Simulation summary

compound, space group, functional, result
Mg₃₁ZnO₃₂, Pm3̄m, DFT (r2SCAN), distance between the nearest magnesium and oxygen atoms 2.08 angstrom; distance between the nearest zinc and oxygen atoms 2.13 angstrom
Ti₆C₂N, P4₂/mnm, DFT (r2SCAN), distance between the nearest titanium and nitrogen atoms 2.08 angstrom; distance between the nearest titanium and carbon atoms 2.10 angstrom